HfWSiGe [Pmmm, orthorhombic] / DFT (LDA) / mean density of states in a window of roughly ±0.2 eV centred on E_F: 0.557 states/eV per atom / Fermi velocity averaged over the Fermi surface: 5.399 10⁵ m/s
ZrTaMoSi6 [P2] / DFT (r2SCAN) / E_f: -0.4 eV per atom